{"compound": "IrNiSi2", "system": "(010) film, about 12 Å thick (on the ordered crystal's own axes), with Pt for the outermost Ir", "method": "GGA-PBE", "nearest-neighbor distance averaged over all atoms [angstrom]": 2.344, "height difference Δz between the highest and lowest atoms [angstrom]": 10.75, "nearest-neighbor distance between a substituted site and the rest of the film [angstrom]": 2.358}
{"compound": "(11-20)-oriented CoRh surface", "space_group": "#187", "system": "5.2 Å thin film", "method": "GGA-PBEsol", "nearest-neighbor distance averaged over all atoms [angstrom]": 2.435, "distance between the top and bottom atomic planes of the slab [angstrom]": 3.967, "shortest interatomic distance [angstrom]": 2.384}
{"compound": "(001)-oriented MnTe2 surface", "space_group": "#205", "system": "12.8 Å thin film", "method": "GGA-PBE", "nearest-neighbor distance averaged over all atoms [angstrom]": 2.713, "distance between the top and bottom atomic planes of the slab [angstrom]": 11.88, "shortest interatomic distance [angstrom]": 2.679}
{"compound": "FeNiB2", "space_group": "P21/m", "system": "(010) surface, 7.5 Å film", "method": "GGA-PBEsol", "remark": "doubtful", "nearest-neighbor distance averaged over all atoms [angstrom]": 1.921, "distance between the top and bottom atomic planes of the slab [angstrom]": 5.935, "shortest interatomic distance [angstrom]": 1.761}
{"compound": "(11-20)-oriented CoAl surface", "space_group": "#187", "system": "8.1 Å thin film", "method": "GGA-PBEsol", "nearest-neighbor distance averaged over all atoms [angstrom]": 2.368, "distance between the top and bottom atomic planes of the slab [angstrom]": 6.991, "shortest interatomic distance [angstrom]": 2.317}
{"compound": "(111)-oriented body-centered cubic W surface", "system": "6.4 Å thin film", "method": "GGA-PBEsol", "nearest-neighbor distance averaged over all atoms [angstrom]": 2.619, "distance between the top and bottom atomic planes of the slab [angstrom]": 5.059, "shortest interatomic distance [angstrom]": 2.530}
{"compound": "V", "space_group": "Im-3m", "system": "(110) surface, 10.6 Å film", "method": "GGA-PBE", "nearest-neighbor distance averaged over all atoms [angstrom]": 2.517, "distance between the top and bottom atomic planes of the slab [angstrom]": 8.219, "shortest interatomic distance [angstrom]": 2.500}
{"compound": "(010)-oriented Al5Mg surface", "space_group": "#12", "system": "5.8 Å thin film", "method": "GGA-PBEsol", "nearest-neighbor distance averaged over all atoms [angstrom]": 2.808, "distance between the top and bottom atomic planes of the slab [angstrom]": 4.783, "shortest interatomic distance [angstrom]": 2.764}
{"compound": "(111)-oriented fluorite CdF2 surface", "system": "15.9 Å thin film", "method": "GGA-PBE", "nearest-neighbor distance averaged over all atoms [angstrom]": 2.379, "distance between the top and bottom atomic planes of the slab [angstrom]": 14.33, "shortest interatomic distance [angstrom]": 2.378}
{"compound": "(110)-oriented CuCoFe2 surface", "space_group": "#47", "system": "8.0 Å thin film", "method": "DFT-LDA", "nearest-neighbor distance averaged over all atoms [angstrom]": 2.384, "distance between the top and bottom atomic planes of the slab [angstrom]": 6.151, "shortest interatomic distance [angstrom]": 2.341}
{"compound": "(010)-oriented NiPtGe2 surface", "space_group": "#26", "system": "12.1 Å thin film", "method": "GGA-PBE", "nearest-neighbor distance averaged over all atoms [angstrom]": 2.420, "distance between the top and bottom atomic planes of the slab [angstrom]": 10.69, "shortest interatomic distance [angstrom]": 2.393}
{"compound": "(100)-oriented Al2In2S5O surface", "space_group": "#5", "system": "4.5 Å thin film", "method": "GGA-PBEsol", "nearest-neighbor distance averaged over all atoms [angstrom]": 2.265, "distance between the top and bottom atomic planes of the slab [angstrom]": 3.278, "shortest interatomic distance [angstrom]": 1.941}
{"compound": "(100)-oriented Cu2Sb-type Fe2As surface", "system": "7.3 Å thin film", "method": "GGA-PBE", "nearest-neighbor distance averaged over all atoms [angstrom]": 2.450, "distance between the top and bottom atomic planes of the slab [angstrom]": 6.311, "shortest interatomic distance [angstrom]": 2.400}
{"compound": "(110)-oriented B1 ZnO surface", "system": "13.8 Å thin film", "method": "GGA-PBE", "nearest-neighbor distance averaged over all atoms [angstrom]": 2.103, "distance between the top and bottom atomic planes of the slab [angstrom]": 12.16, "shortest interatomic distance [angstrom]": 2.046}
{"compound": "(001)-oriented Th2S3-type Ti2O3 surface", "system": "8.2 Å thin film", "method": "GGA-PBE", "nearest-neighbor distance averaged over all atoms [angstrom]": 1.956, "distance between the top and bottom atomic planes of the slab [angstrom]": 7.386, "shortest interatomic distance [angstrom]": 1.846}
{"compound": "(010)-oriented TiHfC surface", "space_group": "#65", "system": "7.6 Å thin film", "method": "r2SCAN meta-GGA", "nearest-neighbor distance averaged over all atoms [angstrom]": 2.170, "distance between the top and bottom atomic planes of the slab [angstrom]": 6.668, "shortest interatomic distance [angstrom]": 2.142}
{"compound": "hcp Cu", "space_group": "P63/mmc", "system": "(0001) surface, 12.6 Å film", "method": "GGA-PBE", "nearest-neighbor distance averaged over all atoms [angstrom]": 2.567, "distance between the top and bottom atomic planes of the slab [angstrom]": 10.47, "shortest interatomic distance [angstrom]": 2.564}
{"compound": "(101)-oriented Fe2CsAs2 surface", "space_group": "#139", "system": "10.8 Å thin film", "method": "GGA-PBEsol", "nearest-neighbor distance averaged over all atoms [angstrom]": 2.529, "distance between the top and bottom atomic planes of the slab [angstrom]": 9.903, "shortest interatomic distance [angstrom]": 2.257}
{"compound": "(110)-oriented GeAlAsSe surface", "space_group": "#123", "system": "10.9 Å thin film", "method": "GGA-PBE", "nearest-neighbor distance averaged over all atoms [angstrom]": 2.594, "distance between the top and bottom atomic planes of the slab [angstrom]": 8.389, "shortest interatomic distance [angstrom]": 2.554}
{"compound": "(11-20)-oriented ordered InP0.5As0.5 surface", "space_group": "#156", "system": "8.6 Å thin film", "method": "GGA-PBE", "nearest-neighbor distance averaged over all atoms [angstrom]": 2.572, "distance between the top and bottom atomic planes of the slab [angstrom]": 7.093, "shortest interatomic distance [angstrom]": 2.522}
{"compound": "ScCl3", "space_group": "R-3", "system": "sheet, 2 layers", "method": "r2SCAN+D3(BJ)", "nearest-neighbor distance averaged over all atoms [angstrom]": 2.491, "height difference Δz between the highest and lowest atoms [angstrom]": 8.745, "mean interlayer d-spacing [angstrom]": 5.907}
{"compound": "ordered GaTe0.5Se0.5", "space_group": "#164", "system": "2D slab, layer count 4", "method": "PBE+D3(BJ)", "nearest-neighbor distance averaged over all atoms [angstrom]": 2.512, "height difference Δz between the highest and lowest atoms [angstrom]": 29.17, "mean interlayer d-spacing [angstrom]": 8.048}
{"compound": "(0001)-oriented Gd2O3 surface", "space_group": "#167", "system": "10.1 Å thin film", "method": "GGA-PBEsol", "nearest-neighbor distance averaged over all atoms [angstrom]": 2.195, "distance between the top and bottom atomic planes of the slab [angstrom]": 8.875, "shortest interatomic distance [angstrom]": 2.081}
{"compound": "(10-10)-oriented GaAl2B3N3P3 surface", "space_group": "#157", "system": "14.3 Å thin film", "method": "GGA-PBE", "nearest-neighbor distance averaged over all atoms [angstrom]": 1.742, "distance between the top and bottom atomic planes of the slab [angstrom]": 13.24, "shortest interatomic distance [angstrom]": 1.411}